{"compound": "ZrGeO4", "space_group": "I41/a", "method": "GLLB-SC", "electron effective mass m* [m_0]": 0.86}
{"compound": "SrBaSb4O12", "space_group": "#10", "system": "biaxially strained by -1.5% in the (001) plane", "method": "PBE", "electron effective mass m* [m_0]": 0.42}
{"compound": "Al2InScN4", "space_group": "#156", "system": "(11-20) in-plane biaxial strain of -2.25%, no out-of-plane cell relaxation", "method": "rSCAN", "electron effective mass m* [m_0]": 0.33}
{"compound": "AlGaNP", "space_group": "#8", "system": "(010) in-plane biaxial strain of -3%, no out-of-plane cell relaxation", "method": "PBE", "electron effective mass m* [m_0]": 0.19}
{"compound": "TiHf2SiO8", "space_group": "#119", "system": "biaxially strained by +2% in the (001) plane", "method": "LDA", "electron effective mass m* [m_0]": 1.64}
{"compound": "CsGeI2Br", "space_group": "#47", "system": "(001) in-plane biaxial strain of +2%, no out-of-plane cell relaxation", "method": "PBEsol", "remark": "doubtful", "electron effective mass m* [m_0]": 0.20}
{"compound": "In3Ga5N8", "space_group": "Pm", "method": "r²SCAN", "electron effective mass m* [m_0]": 0.13}
{"compound": "AlIn3Cu4O8", "space_group": "#12", "system": "(001) in-plane biaxial strain of +1.5%, no out-of-plane cell relaxation", "method": "PBEsol", "electron effective mass m* [m_0]": 0.48}
{"compound": "Al3As2Sb", "space_group": "#156", "system": "biaxially strained by +0.5% in the (0001) plane", "method": "r²SCAN+D3(BJ)", "electron effective mass m* [m_0]": 0.21}
{"compound": "GaB3N3As", "space_group": "Cm", "system": "at 2 GPa", "method": "rev-vdW-DF2", "remark": "doubtful: the gap is so narrow that the bands may be inverted", "electron effective mass m* [m_0]": 0.74}
{"compound": "GaAl2YN4", "space_group": "#65", "system": "biaxially strained by +1.5% in the (010) plane", "method": "PBE", "electron effective mass m* [m_0]": 0.20}
{"compound": "HgCdAg2As2S6", "space_group": "#1", "method": "r²SCAN+D3(BJ)", "electron effective mass m* [m_0]": 0.52}